DFT results

## the N-terminated rock-salt TaN(111) / fcc Ir(111) junction, listed from the bottom up, matched at 3:4 surface cells, strained by up to 0.5%, each crystal's close-packed rows turned from the last one's by 30°
DFT (r2SCAN) results
remark: an idealized interface
net Bader charge per area of the lower TaN: -2.1 e/nm²
net Bader charge per area of the upper Ir: 2.1 e/nm²

## Ta-terminated rock-salt TaN(111) / CsCl-type RuAl(110) junction, bottom-up sequence, lattice matching 12:8 (surface cells), largest strain 2.2%, in-plane rotation of close-packed rows 8° per successive crystal
DFT (r2SCAN) results
remark: an idealized interface
net Bader charge per area of the lower TaN: 4.2 e/nm²
net Bader charge per area of the upper RuAl: -4.2 e/nm²